crystal, system, theory, remark, result
"atomic F adsorbed on Ge(110), with one H on each top Ge atom", coverage 0.74 per nm², r2SCAN+rVV10, "at best metastable, as a reacted form is lower in r2SCAN+rVV10; a bond of the surface opens", shortest bond length between an F atom of the adsorbate and an Ge atom of the surface 1.77 Å
HF adsorption on clean P4_2/mnm GeO2(110), "coverage 0.93 per nm², reacted: split into F (on Ge) and H (on O), 1 F-H bond opened", r2SCAN+rVV10, -, "shortest bond length between an F atom of the adsorbate and an Ge atom of the surface 1.77 Å; shortest bond length between an H atom of the adsorbate and an O atom of the surface 0.98 Å; min. d(H···F), H-bond with surface O-H as the donor 2.01 Å"